Computed values

DFT (PBEsol) run on Mo1 S2, 2D sheet finished: electron affinity (EA) = 4.16 eV
DFT (PBEsol) run on (001)-oriented C49 TiSi₂ surface, 3.6 Å film finished: nearest-neighbor distance averaged over all atoms = 2.446 angstrom, vertical distance between the film's topmost and bottommost nuclei = 1.977 angstrom, separation of the closest pair of atoms = 2.365 angstrom
DFT (LDA) run on Te4 Ti5 (space group I4/m), neutral Te-on-Ti antisite defect (12-fold site), 27-atom cell, Te-rich (remark: doubtful: it includes the strain energy of another functional's geometry) finished: energy of formation = 0.04 eV
DFT (r2SCAN) run on Mo6SnS8 (space group R-3), neutral H interstitial, 30-atom cell (remark: doubtful) finished: DOS within ~0.4 eV of E_F = 0.394 states/eV per atom
PBE+D3(BJ) run on Ga1 In3 Se3 Te1 (space group Cm) finished: mean In–neighbor distance (4 nearest neighbors) = 2.697 angstrom
PBE+D3(BJ) run on (101̄0)-oriented wurtzite BP surface (space group P6₃mc), 16.5 Å film finished: ionization energy = 4.89 eV
HSE06@PBE run on hexagonal Lu₂O₃ finished: computed electronic band gap = 5.83 eV; vs lab value: Lu2O3 (cubic, Ia-3): band gap 5.8 eV
rev-vdW-DF2 run on Li2AgCd (space group F-43m), (100) surface, 4.6 Å film finished: computed electronic band gap = 0.00 eV
LAK run on D023 ZrAl₃ (space group I4/mmm) finished: DOS within ~0.4 eV of E_F = 0.244 states/eV per atom
DFT (PBEsol) run on Mg1 O2 Zn1 (space group P3m1), neutral Zn vacancy (site 2 of 3), 36-atom cell, from the pure elements finished: energy of formation = 5.62 eV
DFT (PBE) run on Al5 As5 In1 P1 (space group Cm) finished: H_V (empirical estimate) = 5.765 GPa, longitudinal sound velocity v_l (polycrystalline) = 5.554 km/s, polycrystalline shear wave velocity = 3.173 km/s, Debye temperature derived from elastic moduli = 364.3 K
DFT (PBE) run on zinc-blende CdO (remark: doubtful) finished: shear modulus (VRH average) = 17.73 GPa, Hill-averaged Young's modulus = 49.98 GPa, elastic tensor component C11 = 102.4 GPa, elastic tensor component C12 = 87.31 GPa, elastic tensor component C44 = 31.04 GPa, ν_VRH = 0.410